We ran DFT (r2SCAN) on a substitutional phosphorus impurity at the oxygen site in ZnO (net spin 1 μB at charge +4 and 0 μB at charge +3) (remark: it has rearranged away from the named sites; one charge is never the lowest (negative U); the same atoms are lower as another defect; an unsure charge correction; one charge would lose its carrier to a band; this method missed its lab check) and found that its transition level ε(3+/4+) measured from the VBM is -0.08 eV and its transition level ε(3+/4+) measured down from the CBM is 1.34 eV.